When YbCu2 [Imma] is calculated with r2SCAN meta-GGA, the field gradient Vzz (Cu) is 2.66 ×10²¹ V/m², the field gradient's asymmetry (Cu) is 0.43, the quadrupole coupling size (Cu) is 14.2 MHz and the highest NQR line (Cu) is 7.29 MHz.
We ran r²SCAN+rVV10 on Ag2CdSnTe4 [I-42m] and found that its bulk over shear modulus is 3.51, its longitudinal sound speed is 3.20 km/s, its transverse sound speed is 1.46 km/s, its mean sound speed is 1.64 km/s, its Debye temperature is 152 K and its minimum lattice thermal conductivity is 0.33 W/(m K).
We ran r2SCAN meta-GGA on Ba3Pt7Cu2 [R-3m, no. 166] and found that its interband ε2 (3 eV) is 11 and its interband ε2 (5 eV) is 6.5.
We ran r2SCAN meta-GGA on Ti2RhIrSb2 [Pm, no. 6] and found that its mean electron mass is 0.72 electron masses.
We ran r2SCAN meta-GGA on Ni3CuGe2 [Imma, no. 74] and found that its nearest neighbours (Ni–Ge) is 2.35 Å and its nearest neighbours (Cu–Cu) is 2.53 Å.
We ran r²SCAN+U on Mn5Si3O12 [I41/a, no. 88] and found that its electrons per atom (filled shells, Mn 3d) is 5.0, its band centre from the valence band top (filled shells, Mn 3d) is -3.10 eV, its electrons per atom (filled shells, Si 3p) is 0.9, its band centre from the valence band top (filled shells, Si 3p) is -5.63 eV, its electrons per atom (filled shells, O 2p) is 5.2 and its band centre from the valence band top (filled shells, O 2p) is -4.13 eV.
We ran r2SCAN meta-GGA on TiRhAl5 [P4/mmm, no. 123] and found that its energy of formation is -0.61 eV per atom.
When Pd6InSb2 [P-62m, no. 189] is calculated with r2SCAN meta-GGA, the plasma frequency is 3.57 eV, the rms Fermi velocity is 6.79 ×10⁵ m/s, the resistivity times mean free path is 26.9 ×10⁻¹⁶ Ω m², the lowest plasma frequency is 3.40 eV, the highest plasma frequency is 3.89 eV and the resistivity times mean free path along best axis is 23.2 ×10⁻¹⁶ Ω m².